Within ωB97X-D3(BJ), the gas-phase protolysis Sb(N(CH3)2)3 + HCl → Sb(N(CH3)2)2Cl + HN(CH3)2 is found to have a Sb–N interatomic distance for the bond that reacts in the first reactant of 2.01 angstrom, a MBO(Sb–N) for the reacting bond in the first reactant of 0.89, a first reactant's Hirshfeld charge on antimony of 0.45 e, a second reactant's reacting H–Cl bond length of 1.28 angstrom and a H–Cl Mayer bond order in the second reactant (reacting bond) of 0.99.